Computed values

Task: estimate the r2SCAN+U+rVV10 result for NaMnBr2Cl (space group Cmcm, orthorhombic).
Answer: electron DOS effective mass 6.3 m0, N_C (300 K) 4e+20 per cm³, CB1–CB2 separation within the CBM spin channel 0.00 eV, effective mass of a hole (m*_h) 1.8 m0, effective hole mass for density of states calculations 6.5 m0 and N_v at 300 K 4.1e+20 per cm³

Q: What does r2SCAN+rVV10 give for Bi2Cu2Al2S3Cl8 (space group P6_3/m, hexagonal)?
A: The electron DOS effective mass is 0.56 m0, the N_C (300 K) is 1.1e+19 per cm³, the gap to the next-higher conduction band is 0.02 eV, the effective mass of a hole (m*_h) is 0.69 m0, the effective hole mass for density of states calculations is 2.2 m0 and the N_v at 300 K is 8.4e+19 per cm³.

Task: estimate the r2SCAN+rVV10 result for Cs10O3Br4 (space group I4/mmm, tetragonal).
Answer: electron DOS effective mass 0.41 m0, N_C (300 K) 6.7e+18 per cm³, gap to the next-higher conduction band 0.23 eV, effective mass of a hole (m*_h) 1.4 m0, effective hole mass for density of states calculations 5.9 m0 and N_v at 300 K 3.6e+20 per cm³

Q: What does r2SCAN+rVV10 give for Cs3Ca2I2Br5 (space group I4/mmm, tetragonal)?
A: The electron DOS effective mass is 1.2 m0, the N_C (300 K) is 3.3e+19 per cm³, the gap to the next-higher conduction band is 0.05 eV, the effective mass of a hole (m*_h) is 4.1 m0, the effective hole mass for density of states calculations is 8.7 m0 and the N_v at 300 K is 6.5e+20 per cm³.

Task: estimate the r2SCAN+U result for FeW3(PO4)6 (space group P1, triclinic).
Answer: electron DOS effective mass 4.5 m0, N_C (300 K) 2.4e+20 per cm³, CB1–CB2 separation within the CBM spin channel 0.02 eV, energy of the opposite-spin conduction band minimum above the CBM 0.56 eV, effective mass of a hole (m*_h) 15 m0 and effective hole mass for density of states calculations 5.9 m0

Q: What does r2SCAN meta-GGA give for SnPO4 (space group P21/c)?
A: The electron DOS effective mass is 2.8 m0, the N_C (300 K) is 1.2e+20 per cm³, the gap to the next-higher conduction band is 0.00 eV, the effective mass of a hole (m*_h) is 6.6 m0, the effective hole mass for density of states calculations is 6.2 m0 and the N_v at 300 K is 3.9e+20 per cm³.

Q: What does r2SCAN+U give for KNiPO4 (space group Pna2_1, orthorhombic)?
A: The electron DOS effective mass is 21 m0, the N_C (300 K) is 2.4e+21 per cm³, the CB1–CB2 separation within the CBM spin channel is 0.00 eV, the effective mass of a hole (m*_h) is 11 m0, the effective hole mass for density of states calculations is 7.6 m0 and the N_v at 300 K is 5.2e+20 per cm³.

Task: estimate the r2SCAN+rVV10 result for Rb5Br2Cl3 (space group C2/m, monoclinic).
Answer: electron DOS effective mass 0.43 m0, N_C (300 K) 7e+18 per cm³, gap to the next-higher conduction band 1.67 eV, effective mass of a hole (m*_h) 3.5 m0, effective hole mass for density of states calculations 3.7 m0 and N_v at 300 K 1.8e+20 per cm³